{"compound": "InGaZnO4 in the amorphous state", "system": "In atom (bonded to 5 O; 2.22 Å from the defect) at an O vacancy (charge +2; the missing O was bonded to 3 In; nearest metals In at 2.1 Å, In at 2.2 Å, In at 2.2 Å, Zn at 3.0 Å and In at 3.2 Å)", "method": "r2SCAN meta-GGA", "remark": "such values missed their lab check, which had only other elements; a learned potential made the glass; the sign means little, as η is near 1", "¹¹⁵In quadrupolar coupling constant C_Q [MHz]": 231, "asymmetry ηQ of the quadrupole coupling tensor": 0.92}